Formula, Space group, Theory, E_f [eV atom⁻¹], experiment
Mo2BP, P63/mmc, LDA, -0.47, -
In5P2AsSb2, R3m, r2SCAN, -0.27, -
Zr2CB, Pmma, r2SCAN, -0.67, -
CuAuSn, P4/nmm, BEEF-vdW, 0.03, -
K2Na2GeO4, C2/m, SevenNet-l3i5+D3(BJ) (machine-learned potential), -1.47, -
Cs2N3Br, P4/mbm, PET-OMat-S (machine-learned potential), -0.80, -
TiRuIrAl, F-43m, r2SCAN+rVV10, -1.10, -
CdHg3SeTe3, Amm2, r2SCAN+SOC, -0.33, -
AlCl3 (aluminium trichloride), R-3c, HSE06, -1.49, AlCl3 (C2/m): formation enthalpy -704.2 kJ/mol (298.15 K)
Sn2SSeTe2, P3m1, r2SCAN+rVV10, -0.26, -
Ba3CuAg2O6, C2/m, r2SCAN, -1.69, -
Hg5MgS4Te2, P3m1, PBEsol+D3, -0.39, -